| Formula | System | Functional | Voronoi atomic spin population ρ [electrons] | Local s-channel spin population (PAW-sphere projection) [electrons] | p-orbital spin population in the atom's PAW sphere [electrons] |
|---|---|---|---|---|---|
| c-Si | (Ge_Si + Feᵢ) complex, charge +1, spin 3/2, about Cs symmetry, nucleus: Si with 4 Si at 2.33 to 2.35 Å, 4.8 Å from the atom with the most spin | HSE06 hybrid DFT | 0.017 | 0.002 | 0.009 |